Formula  Symmetry  System  Theory  Remark  Result
Mo(110)-(2×1)-O with O in threefold hollows at half-monolayer coverage  -  band of the symmetric Mo-N stretch of N bonded to two C and two Mo (mixed with the torsion of CH3 bonded to N; motion of the slab's own bonds; one mode per cell) at the reacting site after the step SiMe3(NMe2) → SiMe3* + NMe2*, simulation cell of 1.1 nm²  r2SCAN+rVV10  the product may have lower forms; less sure, as it couples to atoms that were held  relative contribution of the named vibration to the band 34 %
a-Ga-Zn-O (cation ratio Ga:Zn = 2:1)  -  Ga atom (neighbours O at 1.83, 1.87 and 1.92 Å; H at 1.65 Å; nearest metal Ga at 3.09 Å; 1.62 Å from the defect) at an O vacancy holding one H (charge -1; as H on metal; the missing O was bonded to 2 Ga and 2 Zn; nearest metals Ga at 1.6 Å, Ga at 2.1 Å, Zn at 2.4 Å, Zn at 3.3 Å and Zn at 3.4 Å)  LAK on r2SCAN geometries  such values missed their lab check; a learned potential made the glass; metals trap two of the electrons; includes a lasting rearrangement of the glass  ⁷¹Ga quadrupole coupling constant (C_Q) 12.9 MHz; asymmetry parameter of the nuclear quadrupole interaction 0.81
HZO (HfZrO4)  Pc  defect pair of an Y substitutional on Hf and a Sc substitutional on Hf, ordered phase of the alloy, minimum-energy defect configuration at each q  DD-r2SCAN  the pair may not be bound; not checked against measurements  lowest principal value of the elastic dipole tensor for q = -2, E_F = E_VBM (positive = expansive) 6.7 eV; middle principal elastic dipole moment at charge -2, Fermi level at VBM (sign convention: positive expands the crystal) 13.8 eV; elastic dipole tensor, max. principal value (q = -2, E_F at VBM, > 0 for expansion) 17.4 eV
wurtzite GaN with Ca on 16.7% of the cation sites and Ti on 16.7% of the cation sites  -  (0001) film at +2% biaxial strain, one quasi-random Ga32Ca8Ti8N48 cell, uniform polarization reversal through the layered hexagonal structure  r2SCAN+rVV10  -  transition-state cell volume normalised by the number of cation sites 23.31 Å3; axial ratio c/a at the transition state 1.412; theoretical band gap E_g (at the transition state) 1.25 eV
fluorine-terminated m-HfO2(001) with a bridging F density of 7.6 nm⁻²  -  F atom (bonded to Cl, and to Hf of the surface) of intact adsorbed ClF3, 0.95 nm⁻² coverage  r2SCAN on r2SCAN+rVV10 geometries  one of several forms of this termination; the surface is metastable, as it has a lower form; at best metastable, as a reacted form is lower  ground-state Bader charge of F -0.55 e
sinoite (disilicon dinitride oxide)  -  vanadium substitutional on Si, spin magnetic moments of 1 and 2 μB in charge states 0 and -1, respectively  HISS  such barriers missed their lab check, and real ones can be far lower  classical thermal barrier for electron capture from the 1D configuration-coordinate model, starting charge state 0 2.34 eV; Marcus activation energy for electron capture by the defect in charge state 0 2.14 eV; classical hole capture barrier at charge -1 from the configuration coordinate diagram 1.50 eV; E_b (Marcus), hole capture, q = -1 1.39 eV
CNH2 adsorbed on the Al/Cu-terminated (001) surface of η2-CuAl, indexed with b < c < a  -  -  rev-vdW-DF2  -  Bader net charge Q_ads -1.68 e; ΔWF on adsorption, 1.23 nm² per adsorbate -0.35 eV; highest harmonic vibrational frequency of the adsorbate 3363 cm⁻¹
magnesia (MgO)  Fm-3m  defect pair of a Ti substitutional on Mg and a Ga substitutional on Mg, most stable geometry for each charge state  HSE06 hybrid DFT  not checked against measurements  trace of the relaxation volume tensor for q = -1, E_F at the VBM 16.4 Å3; V_rel (q = -1, E_F = CBM) 6.1 Å3
surface step RhCl(PF3)2* + B* → Rh(PF3)2* + BCl* on an Rh(111) slab carrying 23.5 preadsorbed B atoms per nm²  -  A = 1.57 nm²  rev-vdW-DF2  this method missed its lab check on clean surfaces' barriers; the surface itself rearranges; a bond is so stretched that an adsorbate may be little more than its pieces; the layer rearranges into a higher form than its reference, and a lower one may exist; it may split as it lands; the layer has a lower arrangement that the search missed; the barrier may be far too high, as the path may not begin at the reactant's lowest pose; the search may have missed a lower arrangement of the layer  transition-state energy relative to the separately adsorbed reactants 1.33 eV
a-In-Ga-O (cation ratio In:Ga = 1:5)  -  Ga atom (bonded to 4 O; to 5 O without the defect; 2.26 Å from the defect) at an O vacancy (charge +2; the missing O was bonded to 3 Ga; nearest metals Ga at 2.2 Å, Ga at 2.3 Å, Ga at 2.3 Å, Ga at 3.4 Å and In at 3.4 Å)  r2SCAN meta-GGA  not checked against measurements; a learned potential made the glass; without the cell's charged background, about 0.2 eV higher per unit of positive charge; with the core hole its sign may differ  initial-state Ga 1s core-level shift (CLS) from the mean Ga binding energy in the defect-free film 0.26 eV; change in the atom's initial-state Ga 1s binding energy on introducing the defect 0.53 eV
polar o-Hf0.5Zr0.5O2 with 3.12% of the cations replaced by Be and 1.56% of the O sites left vacant as compensation  -  Zr16Hf15BeO63 SQS supercell, one configuration, matched to the polar phase's (111) plane at +2% biaxial strain, own lowest-energy orientation  GGA-PBEsol  not checked against measurements  min(a_pc, b_pc, c_pc) 5.081 Å; intermediate pseudocubic lattice parameter 5.099 Å; longest pseudocubic axis 5.273 Å
titania (TiO2)  P42/mnm  rutile-type structure, shear on (010) along [001], other stresses relaxed  r2SCAN meta-GGA  past the first instability in r2SCAN  length of the most stretched Ti–O bond at 3.5% shear strain 1.982 Å; length of the most stretched Ti–O bond at 7% shear strain 1.987 Å; length of the most stretched Ti–O bond at 10.5% shear strain 1.995 Å; length of the most stretched Ti–O bond at 14% shear strain 2.005 Å; length of the most stretched Ti–O bond at 17.5% shear strain 2.019 Å; length of the most stretched Ti–O bond at 21% shear strain 2.036 Å